ZrCl$_{2}$ in P6$_{3}$/mmc / r2SCAN+rVV10 / bulk modulus B$_{0}$: 39 GPa
KBiS2 in R-3m / r2SCAN+rVV10 / bulk modulus B$_{0}$: 45 GPa
Sc$_{5}$As$_{2}$Te in Pnma / r2SCAN+rVV10 / bulk modulus B$_{0}$: 86 GPa
Ba$_{2}$IrO$_{3}$ in Immm / r²SCAN / bulk modulus B$_{0}$: 109 GPa
Sb$_{4}$Se$_{2}$S in R$\bar{3}$m / r2SCAN+D4 / bulk modulus B$_{0}$: 32 GPa
TiO(SO$_{4}$) in C2/c / r²SCAN / bulk modulus B$_{0}$: 72 GPa
Co$_{4}$Ni$_{5}$ in I4/mmm / r²SCAN / bulk modulus B$_{0}$: 220 GPa
BaMn$_{3}$O$_{6}$ in P2$_{1}$/c / r²SCAN / bulk modulus B$_{0}$: 96 GPa
Mo$_{2}$NiP in C2/m / r²SCAN / bulk modulus B$_{0}$: 264 GPa
TaSn2 in Fddd / PBEsol / bulk modulus B$_{0}$: 115 GPa
LuFe$_{2}$Co in R$\bar{3}$m / r²SCAN / bulk modulus B$_{0}$: 129 GPa
Cs$_{2}$K$_{2}$Au in P4/mmm / r²SCAN / bulk modulus B$_{0}$: 5 GPa
Ba$_{3}$Ge$_{5}$ in Cmcm / LDA / bulk modulus B$_{0}$: 45 GPa
wolframite-type MnMoO4 in P2/c / r2SCAN+U / bulk modulus B$_{0}$: 129 GPa
As$_{2}$SO$_{6}$ in P2$_{1}$2$_{1}$2 / r2SCAN+rVV10 / bulk modulus B$_{0}$: 29 GPa
Nd2Mn4Ir13 in R3m / r²SCAN / bulk modulus B$_{0}$: 226 GPa
TbBiCl$_{6}$ in C2 / r2SCAN+rVV10 / bulk modulus B$_{0}$: 12 GPa
KBaNi4P4 in P4/mmm / r²SCAN / bulk modulus B$_{0}$: 57 GPa
MnFeGaO$_{4}$ in Imma / r²SCAN / bulk modulus B$_{0}$: 179 GPa
Sc3AsN in Cmcm / r²SCAN / bulk modulus B$_{0}$: 120 GPa
ordered AgGa$_{0.5}$Al$_{0.5}$Te$_{2}$ in I$\bar{4}$ / r2SCAN+rVV10 / bulk modulus B$_{0}$: 50 GPa
Bi$_{12}$CoO$_{20}$ in I23 / r²SCAN / bulk modulus B$_{0}$: 62 GPa
Hf$_{2}$Ta$_{2}$Al$_{3}$ in P6/mmm / r²SCAN / bulk modulus B$_{0}$: 151 GPa
CaNiF$_{6}$ in R$\bar{3}$ / r²SCAN / bulk modulus B$_{0}$: 28 GPa